{"formula": "RbNpSe2", "sg": "R-3m", "xc": "r²SCAN+rVV10", "valence band effective density of states N_v at room temperature [cm^-3]": 1.5e+19, "ΔE to next VB (same spin) [eV]": 0.24, "energy separation between the spin-up and spin-down valence-band maxima [eV]": 1.83}
{"formula": "Ba2BiAmO6", "sg": "C2/m", "xc": "r2SCAN", "Bi NQCC (absolute value) [MHz]": 30.1, "Bi NQR frequency ν_NQR (highest line) [MHz]": 5.01}
{"formula": "YAsOSe2", "sg": "P4/nmm", "xc": "r²SCAN+rVV10", "d_NN(Y–O) [angstrom]": 2.23, "d_NN(As–Se) [angstrom]": 2.36}
{"formula": "RbAgThCl6", "sg": "P-31c", "xc": "r²SCAN+rVV10", "m* of holes parallel to the (001) plane [m_e]": 31}
{"formula": "La2Ir3CuAs4", "sg": "P-4m2", "xc": "r2SCAN", "plasma frequency [eV]": 3.77, "r.m.s. Fermi speed [×10⁵ m/s]": 4.71, "ρ_0 × λ [×10⁻¹⁶ Ω m²]": 17.4, "minimum plasma frequency [eV]": 2.39, "ω_p,max [eV]": 4.30, "product of bulk resistivity and mean free path (ρ_0λ) along the optimal axis [×10⁻¹⁶ Ω m²]": 13.4}
{"formula": "C16H12FNO5S", "sg": "P-1", "xc": "HSE06", "calculated VBM–CBM gap [eV]": 4.4}
{"formula": "K3TiO3(NH2)", "sg": "P-1", "xc": "r2SCAN", "number of electrons in occupied 3p states per K atom": 6.0, "centroid of the occupied K 3p PDOS (E_VBM = 0) [eV]": -12.04, "number of electrons in occupied 3d states per Ti atom": 2.2, "centroid of the occupied Ti 3d PDOS (E_VBM = 0) [eV]": -1.58, "number of electrons in occupied 2p states per O atom": 5.1, "centroid of the occupied O 2p PDOS (E_VBM = 0) [eV]": -1.03}
{"formula": "CrMn2Fe6", "sg": "C2/m", "xc": "r2SCAN", "heat of formation [eV per atom]": 0.1}